Computed values

1. ordered HgIn$_{0.5}$Al$_{0.5}$Cl$_2$ (Cm): DFT (r2SCAN) lattice constant a 6.151 Å, lattice constant b 13.09 Å, lattice constant c 6.351 Å